Computed values

Calculations on the (312) face of CuAl2-type FeSn₂ with DFT (r2SCAN) yield a work function of 4.2 eV. With DFT (r2SCAN), we obtain for the (213̄0) face of Sc₂GeN (No. 194) a work function of 2.9 eV. With DFT (r2SCAN), we obtain for the (001) face of BaMn₂Ge₂ (No. 139) a work function of 1.6 eV. Calculations on the (112̄4) face of BaCuGe (No. 194) with DFT (PBEsol) yield a work function of 3.0 eV. With DFT (r2SCAN), we obtain for the (112) surface of LaPt2Si2 (I4/mmm) a work function of 4.0 eV. With DFT (r2SCAN), we obtain for the (121) face of orthorhombic perovskite CaRuO₃ a work function of 4.6 eV. Calculations on the (221) face of AcSn₃ (No. 221) with DFT-LDA yield a work function of 3.7 eV. Calculations on the (001) face of NaSc₂Te₄ (No. 10) with DFT (r2SCAN) yield a work function of 3.9 eV. Calculations on the (100) surface of AuGaTe2 (P42/mbc) with r2SCAN+rVV10 yield a work function of 4.8 eV. With DFT (r2SCAN), we obtain for the (112) face of NiCuAl₄ (No. 123) (non-spin-polarized) a work function of 4.5 eV. With DFT (PBEsol), we obtain for the (111) face of MgHfGa₂ (No. 123) a work function of 4.2 eV. Calculations on the (011̄1) face of CuPd₂Ir₃O₆ (No. 164) with DFT (r2SCAN) yield a work function of 5.0 eV. With DFT (r2SCAN), we obtain for the (010) surface of Ta3Nb3V2Ir8Ge8 (Pmm2) a work function of 4.4 eV. Calculations on the (0001) face of ScTi₄B₆C₂ (No. 166) with DFT (r2SCAN) yield a work function of 3.3 eV. With DFT (r2SCAN), we obtain for the (11-20) surface of MnRhSn (P63/mmc) a work function of 4.6 eV. With r2SCAN+rVV10, we obtain for the (210) surface of Mg3PbO (Pm-3m) a work function of 3.4 eV. With DFT (r2SCAN), we obtain for the (112̄4) face of ThBeSi (No. 194) a work function of 3.4 eV. Calculations on the (011̄1) face of RhPt₂ (No. 164) with r2SCAN+D3 yield a work function of 5.5 eV. With DFT (r2SCAN), we obtain for the (103) face of BaLaPd₂O₄ (No. 123) a work function of 3.2 eV. With DFT (r2SCAN), we obtain for the (110) face of L21 AgAuZn₂ a work function of 4.7 eV. Calculations on the (102) face of Fe₂NiBe₂Ga (No. 123) with DFT (r2SCAN) yield a work function of 4.6 eV. Calculations on the (101̄2) face of Sc₂AsTe (No. 194) with r2SCAN+rVV10 yield a work function of 2.8 eV. With DFT (r2SCAN), we obtain for the (201) face of Ta₂Mo₂C₃ (No. 12) a work function of 4.0 eV. With DFT (r2SCAN), we obtain for the (101̄2) face of YAlGe (No. 194) a work function of 3.6 eV.